DFT results

DFT (r2SCAN) run on tetragonal HfPd6Sn [P4/mmm] finished: interband part of Im ε(ω) at a photon energy of 0.5 eV = 11, interband part of Im ε(ω) at a photon energy of 0.75 eV = 13, interband part of Im ε(ω) at a photon energy of 1 eV = 31, interband part of Im ε(ω) at a photon energy of 1.25 eV = 48, interband part of Im ε(ω) at a photon energy of 1.5 eV = 39, interband part of Im ε(ω) at a photon energy of 2 eV = 27
DFT (r2SCAN) run on rhombohedral Ba2PtZn6Al [R-3m] finished: interband part of Im ε(ω) at a photon energy of 3 eV = 9.5, interband part of Im ε(ω) at a photon energy of 5 eV = 4.3
DFT (r2SCAN) run on Sc3Zr3CuTe2 [P-62m] finished: interband part of Im ε(ω) at a photon energy of 0.5 eV = 41, interband part of Im ε(ω) at a photon energy of 0.75 eV = 36, interband part of Im ε(ω) at a photon energy of 1 eV = 25, interband part of Im ε(ω) at a photon energy of 1.25 eV = 23, interband part of Im ε(ω) at a photon energy of 1.5 eV = 20, interband part of Im ε(ω) at a photon energy of 2 eV = 16
DFT (r2SCAN) run on YMg2Au2 [P21/m] finished: interband part of Im ε(ω) at a photon energy of 3 eV = 8.4, interband part of Im ε(ω) at a photon energy of 5 eV = 5.6